First-principles data

| crystal | system | functional | remark | result |
|---|---|---|---|---|
| non-polar orthorhombic (Pbcn) Hf0.5Zr0.5O2 with Zn on 6.25% of the cation sites and W on 6.25% of the cation sites | stress-free, one quasi-random Hf14Zr14Zn2W2O64 cell | HSE06 on r²SCAN+rVV10 geometries | not checked against measurements | highest filled level relative to the polar Pca21 phase's (aligned at the anions) -0.06 eV; lowest empty level relative to the polar Pca21 phase's (aligned at the anions) 0.06 eV |
| the gas-phase reaction Al(CH3CH(CH3)O)(CH3)2 + Si(NH2)(OSiH3)3 → Al(CH3CH(CH3)O)(CH3)(NH2) + Si(CH3)(OSiH3)3 | second reactant: a molecular model of an amino group on oxide; surface modeled: silicon oxynitride | ωB97M-V//ωB97X-D3(BJ) | not checked against measurements | reaction enthalpy at 298 K -30.2 kJ/mol; Gibbs energy of reaction at 100 °C and 1 bar -15.4 kJ/mol; Gibbs energy of reaction at 200 °C and 1 bar -12.2 kJ/mol; Gibbs energy of reaction at 300 °C and 1 bar -9.0 kJ/mol; Gibbs energy of reaction at 400 °C and 1 bar -6.0 kJ/mol |